Computed values

| crystal | functional | remark | reaction energy (each species adsorbed separately) [eV] |
|---|---|---|---|
| decomposition of adsorbed Al(CH3)2Cl2 to adsorbed Al(CH3)Cl2 and adsorbed CH3 on Al/Ru-terminated RuAl(110) | rev-vdW-DF2 | this method puts whole depositions too far uphill; a bond is so stretched that an adsorbate may be little more than its pieces | -0.50 |